DFT results

According to DFT-PBEsol, trigonal ordered Ba$_{0.5}$Ca$_{0.5}$ZnGe (P$\bar{3}$m1) has an average volume per atom of 23.6 Å^3/atom.
At the DFT-PBEsol level, monoclinic CdHg$_3$BeSTe$_4$ (Pm) shows an average volume per atom of 30.0 Å^3/atom.